Computed values

With r2SCAN, we obtain for InMoZr2 (#123) a bulk modulus of 123 GPa.
With r2SCAN, we obtain for GaLiMg2 (#225) a bulk modulus of 45 GPa.